{"formula": "otherwise hydrogen-covered silicon (001)-(2×1) surface with SB steps in the rebonded configuration", "case": "reaction SbH3(g) → SbH2* + H* (dissociative adsorption) at the two atoms of the upper terrace's last dimer (bare Si and bare Si), lateral cell area of 4.73 nm²", "xc": "r2SCAN+rVV10", "length of the newly formed Sb-Si bond in the product [Å]": 2.60, "length of the newly formed H-Si bond in the product [Å]": 1.49}